Simulation summary

At the r²SCAN level, Ge on the Si site (GeSi) in cubic LaRhSi (P213) (1/8 substitution) shows a substitutional energy of 0.24 eV.
At the r²SCAN level, tetragonal ZrTi2In5 (I4/mmm) shows a lattice parameter a of 4.287 Å and a c lattice constant of 17.93 Å.
At the r²SCAN level, orthorhombic CaMgC3 (Pmn21) shows a compression modulus of 76 GPa.
According to r²SCAN, Ga on the Ge site (GaGe) in hexagonal Hf3Zr2Ge3 (P63/mcm) (1/12 substitution) has a substitutional energy of 0.50 eV.
According to r²SCAN, Sb on the Sn site (SbSn) in tetragonal Sc2Pd2Sn (P4/mbm) (1/6 substitution) has a DOS near EF (about ±0.4 eV) of 0.528 states/eV per atom.
At the r²SCAN level, P on the N site (PN) (site 2 of 4) in monoclinic YScN2 (P2/m) (1/12 substitution) shows a substitutional energy of 2.44 eV.
At the r2SCAN+rVV10 level, Pb on the Ge site (PbGe) in monoclinic GeCu2O4 (C2/c) (1/4 substitution) shows a total magnetization of the cell of 0.000 Bohr magnetons and a largest single-site spin moment (m_max) of 0.680 Bohr magnetons.
At the PET-OMat-S (machine-learned potential) level, rhombohedral FePt3Ni3 (R3m) shows an arithmetic mean of the Voigt and Reuss shear moduli of 81.27 GPa, a VRH Young's modulus of 215.7 GPa, a C11 of 348.8 GPa, a C12 of 155.9 GPa, a C13 of 133.3 GPa and a C33 of 331.5 GPa.
At the HISS level, Pb on the In site (PbIn) in hexagonal Cu5In (P-62m) (1/6 substitution) shows a DOS near EF (about ±0.4 eV) of 0.233 states/eV per atom.
According to rev-vdW-DF2, Cu substituting for Pd in L11 PdAg (R-3m) (1 in 16) (remark: doubtful: it includes the strain energy of another functional's geometry) has a substitutional energy of 0.19 eV.
At the SCAN level, a neutral Fe antisite on the Pt site (FePt) in tetragonal Zr2FePtSb2 (I-42d) (cell size N_atoms = 24) shows a calculated energy separation between the highest filled and lowest empty states of 0.000 eV.
According to r²SCAN, the (100) orthorhombic NiCu surface (Pnma) (d_slab = 10.5 Å) (remark: doubtful) has a work function φ of 4.71 eV.